tetragonal BaGeK₂Se₄ (space group I4̄2m, #121) was studied in r2SCAN+rVV10 shifted to the HSE06 gap, where its calculated absorption onset relative to the band gap equals 0.47 eV, its direct optical absorption onset E_onset at 10 μm⁻¹ equals 3.50 eV, its linear absorption coefficient (direct transitions, 589 nm) equals 0.00 per μm and its ideal PCE at 0.5 μm absorber thickness (direct transitions only) equals 2.8 %.
Within r2SCAN shifted to the HSE06 gap, orthorhombic AsScTe (space group Pnma, #62) is found to have a refractive index n along [100] at λ = 589 nm of 5.01, a refractive index for 589 nm light polarised parallel to the b-axis of 4.40 and a c-axis refractive index at 589 nm of 4.92.
monoclinic C₅H₁₀N₂O₅ (space group C2/c, #15) was studied in r2SCAN+rVV10, where its average Bader volume of C equals 6.1 Å^3, its average Bader volume of H equals 4.1 Å^3, its average Bader volume of O equals 15.9 Å^3 and its average Bader volume of N equals 16.9 Å^3.
Within GW (G₀W₀@r2SCAN), rhombohedral DyS₂Tl (space group R3̄m, #166) (remark: 4f levels left out) is found to have a calculated band gap of 2.6 eV.
Within DFT (r2SCAN), rhombohedral GaPd₆ (space group R3̄m, #166) (remark: elastically unstable) is found to have a D_calc of 11.3 g cm⁻³.
orthorhombic CaPtY₂ (space group Cmcm, #63) was studied in DFT (r2SCAN), where its ΔEf equals -0.7 eV/atom.
tetragonal Nb₂Si₂Zr (space group P4/mbm, #127) was studied in DFT (r2SCAN), where its size of the Nb NMR quadrupolar coupling CQ equals 14.1 MHz, its maximum niobium nuclear quadrupole resonance (NQR) frequency equals 2.27 MHz, its EFG tensor eigenvalue Vzz for Si equals -1.62 ×10²¹ V/m² and its quadrupole asymmetry parameter for silicon equals 0.64.
Within hybrid DFT (HSE06), orthorhombic BaF₁₁Hf₂ (space group Ibam, #72) is found to have a calculated band gap of 0.0 eV.
chantalite (Al₂CaH₄O₈Si) was studied in DFT (r2SCAN), where its EFG tensor eigenvalue Vzz for Ca equals -0.128 ×10²¹ V/m², its quadrupole asymmetry parameter for calcium equals 0.00, its size of the Ca NMR quadrupolar coupling CQ equals 0.126 MHz, its maximum calcium nuclear quadrupole resonance (NQR) frequency equals 0.027 MHz, its EFG tensor eigenvalue Vzz for Al equals -0.79 ×10²¹ V/m² and its quadrupole asymmetry parameter for aluminum equals 0.31.
Within DFT (r2SCAN), SrNi5Si2 (space group Immm) is found to have a ΔEf of -0.4 eV/atom.
tetragonal Na₂S₄SiZn (space group I4̄, #82) was studied in DFT (r2SCAN), where its m* of holes parallel to the (001) plane equals 2.4 mₑ and its c-axis hole mass mh,c equals 3.6 mₑ.
Within r2SCAN+rVV10, the 119Sn Mössbauer resonance in rhombohedral I₈Sn₃Sr (space group R3̄m, #166) is found to have a Sn Mössbauer shift δ (w.r.t. CaSnO₃ or SnO₂) of 4.06 mm/s, a Sn Mössbauer ΔEQ of -0.08 mm/s, an EFG tensor eigenvalue Vzz for Sn of 0.91 ×10²¹ V/m² and a quadrupole asymmetry parameter for tin of 0.45.
triclinic C₁₆H₁₈NO₃P (space group P1̄, #2) was studied in r2SCAN+rVV10, where its O 2p PDOS per atom integrated over occupied states equals 4.7, its normalized first moment of the occupied O 2p projected density of states about the VBM equals -4.18 eV, its N 2p PDOS per atom integrated over occupied states equals 4.1 and its normalized first moment of the occupied N 2p projected density of states about the VBM equals -4.52 eV.
monoclinic LiN₄ReSr₂ (space group P2₁/m, #11) was studied in DFT (r2SCAN), where its hole effective mass along the b axis equals 0.92 mₑ, its hole effective mass at 12° from [101] equals 3.9 mₑ and its hole effective mass at 19° from [101̄] equals 9.2 mₑ.
Within r2SCAN+rVV10, monoclinic C₄H₈Br₂CdN₈ (space group P2₁/c, #14) is found to have a bulk/shear modulus ratio of 2.26, a longitudinal sound velocity of 3.48 km s⁻¹, a transverse acoustic velocity of 1.84 km s⁻¹, a Debye-averaged speed of sound of 2.05 km s⁻¹, a θD of 267 K and a minimum lattice contribution to the thermal conductivity of 0.76 W m⁻¹ K⁻¹.
monoclinic Bi₄Ni₂Rh (space group C2/m, #12) was studied in DFT (r2SCAN), where its L* (CIELAB colour) equals 80, its colour parameter a* equals 1, its CIELAB b* equals 2 and its C* (CIELAB color) equals 2.